First-principles data

Cu$_5$Ga$_6$ScSi (space group No. 1), far pair by DFT-r2SCAN → shortest distance between the two Si atoms 4.181 Å
Al$_5$As$_{25}$B$_5$Ga$_{13}$Si$_2$ (space group No. 1), far pair by DFT-PBEsol → shortest distance between the two Si atoms 6.560 Å
Ni$_{17}$Si (space group No. 38), close pair by DFT-PBEsol → shortest distance between the two Si atoms 2.679 Å
InN$_7$Sc$_6$SiY (space group No. 1), far pair by DFT-r2SCAN → shortest distance between the two Si atoms 5.622 Å
Al$_{16}$As$_5$P$_{10}$Si (space group No. 1), close pair by DFT-r2SCAN → shortest distance between the two Si atoms 2.903 Å
Ir8SiO15 (space group P1), middle pair by DFT-PBEsol → shortest distance between the two Si atoms 2.794 Å
Pd$_{25}$Si$_2$Ta$_9$ (space group No. 5), far pair by DFT-r2SCAN → shortest distance between the two Si atoms 4.773 Å
Al$_8$Ni$_7$Si (space group No. 227), far pair by DFT-r2SCAN → shortest distance between the two Si atoms 5.002 Å